DFT results

Na$_{2}$Sb$_{2}$SrZn [Pmc2$_{1}$, orthorhombic] | r2SCAN meta-GGA | net magnetic moment μ: 0.00 μB/atom
BNbO$_{4}$ [I4$_{1}$/amd, tetragonal] | r²SCAN with independent particles and HSE06's gap | reciprocal dispersive power: 27.1
Co$_{4}$Ge$_{2}$ScSi$_{2}$Y [P4/mmm, tetragonal] | r2SCAN meta-GGA | ΔE$_{f}$: -0.62 eV atom⁻¹
niobium trisulfide (NbS$_{3}$) [Pnma, orthorhombic] | r²SCAN+rVV10 | density: 3.88 g cm⁻³ | energy above the convex hull of competing phases: 34 meV atom⁻¹ | cohesive energy E$_{c}$: 4.94 eV atom⁻¹ [observed: NbS3 (distorted ZrSe3 type, P-1): density = 4.143 g/cm³]
Ce$_{2}$Ni$_{2}$Sn [Immm, orthorhombic] | r2SCAN meta-GGA | net magnetic moment μ: 0.40 μB/atom
IIn$_{2}$LiTe$_{3}$ [Cm, monoclinic] | derived from perturbation theory for the dielectric response (r²SCAN) | largest principal refractive index: 2.59 | ⟨Z*⟩(In): 2.61 e
Cl$_{3}$IPb [C2/m, monoclinic] | r²SCAN, of the electrons alone, at long wavelengths | Δn: 0.528 | index of refraction: 2.087
ZnHfF6 [P312] | HSE06 hybrid DFT | calculated electronic band gap: 8.60 eV
cadmium selenate (CdSeO$_{4}$) [Pmn2$_{1}$, orthorhombic] | r2SCAN meta-GGA | net magnetic moment μ: 0.00 μB/atom
CsGa$_{6}$Zn [R-3m, rhombohedral] | r2SCAN meta-GGA | spin polarization of the current (negative for minority spin): 0.0 % | minimum plasma energy ħω_p over all directions: 1.73 eV | intraband plasma frequency maximised over crystal directions: 3.25 eV | resistivity–MFP product: 31.3 10⁻¹⁶ Ω m² | best-axis ρλ product: 25.2 10⁻¹⁶ Ω m² | product of bulk resistivity and mean free path along the least favourable axis: 60.8 10⁻¹⁶ Ω m²
Mo$_{2}$N$_{2}$Sr [P-3m1, trigonal] | DFT (PBEsol) | Allen–Dynes logarithmic average frequency: 31.0 meV | λ$_{L}$ (clean limit): 109 nm | intrinsic coherence length ξ$_{0}$: 1147 nm | λ⟨ω²⟩: 714 meV²
β-vanadyl phosphate | r2SCAN meta-GGA | ΔE$_{f}$: -2.43 eV atom⁻¹ [observed: VO(PO4) (phase not stated): formation enthalpy = -1658.5 kJ/mol (298 K)]